* LuYTa2O8 (C2): SevenNet-l3i5+D3(BJ) (machine-learned potential) lowest zone-centre optic mode frequency (negative when imaginary) 101.6 cm-1
* wurtzite ZnS: GW (G₀W₀@PBEsol) calculated E_gap 3.18 eV [observed: band gap = 3.91 eV (2H, 2 K, gap at Gamma)]